DFT results

substitutionally Ta-doped Zn₂SnO₄ (P₄₁₂₂) (6.25% of Zn sites, 1.5×10²¹ cm⁻³), periodically repeated neutral dopants, site with 6 O neighbors and point symmetry 1, r2SCAN lattice constants of the pristine host, no SOC by TASK on r²SCAN geometries (remark: not checked against measurements; its carriers are neither clearly free nor bound) => centroid of the minority-spin Ta d resonance in the conduction band, measured from the valence band maximum 5.95 eV, lower band edge of the minority-spin Ta d states inside the conduction band, above EV 5.44 eV, E_top of the minority-spin Ta d conduction-band level − E_VBM 6.70 eV, minority-spin Ta d-level occupancy in the CB 0.0 %, fraction on the tantalum atom of the minority-spin Ta d level in the conduction band 43 %